{"compound": "Al2 Ba1 Ge1 O6", "space_group": "R-3", "method": "SevenNet-l3i5 (machine-learned potential)", "bulk modulus B0 [GPa]": 106}
{"compound": "In1 Pd4 Sb1 Sn2", "space_group": "Pmm2", "system": "on the lattice of Ni4InSn2Sb", "method": "PET-OMat-S (machine-learned potential)", "bulk modulus B0 [GPa]": 193}
{"compound": "Cd2 Hg1 Mg1 S4", "space_group": "P3m1", "method": "hybrid DFT (HSE06)", "bulk modulus B0 [GPa]": 59}
{"compound": "Ti5MoRh4", "space_group": "P4/mmm", "method": "DFT (r2SCAN)", "bulk modulus B0 [GPa]": 199}
{"compound": "Al4 Pt1 Ru2", "space_group": "R-3m", "method": "DFT-PBEsol", "bulk modulus B0 [GPa]": 174}
{"compound": "Mg6 S1 Te5", "space_group": "P3m1", "method": "PET-MAD-S 1.6 (machine-learned potential)", "bulk modulus B0 [GPa]": 37}
{"compound": "Hf5MoC4N2", "space_group": "C2/m", "method": "PET-OMat-S (machine-learned potential)", "bulk modulus B0 [GPa]": 252}
{"compound": "Kr", "space_group": "Fm-3m", "method": "PET-OMat-S+D3(BJ) (machine-learned potential)", "bulk modulus B0 [GPa]": 4, "measured": "Kr (fcc, Fm-3m): bulk modulus 3.5 GPa"}
{"compound": "Cd1 Rb2 Sb2 Sr1", "space_group": "P-4m2", "method": "PET-OMAD-S (machine-learned potential)", "bulk modulus B0 [GPa]": 19}
{"compound": "Co3 Cu2 Ni1", "space_group": "P4mm", "method": "EAM (force field)", "bulk modulus B0 [GPa]": 149}
{"compound": "Cd5 Hg1 S3 Te3", "space_group": "Cm", "method": "Stillinger-Weber (force field)", "bulk modulus B0 [GPa]": 50}
{"compound": "Bi2 Cd1 Sn1", "space_group": "P4/mmm", "method": "PET-OMat-S (machine-learned potential)", "bulk modulus B0 [GPa]": 48}
{"compound": "Hf2 S8 Si1 Zr1", "space_group": "P-42m", "method": "DFT-PBEsol", "bulk modulus B0 [GPa]": 113}
{"compound": "In2 Mg1 Se2 Te2", "space_group": "C2", "method": "DFT-PBEsol", "bulk modulus B0 [GPa]": 27}
{"compound": "CO2", "space_group": "Cmce", "method": "rVV10", "bulk modulus B0 [GPa]": 10, "measured": "CO2 (I, Pa-3): bulk modulus 6.1 GPa"}
{"compound": "C20H28Cl2O4", "space_group": "P21/c", "method": "rVV10", "bulk modulus B0 [GPa]": 13}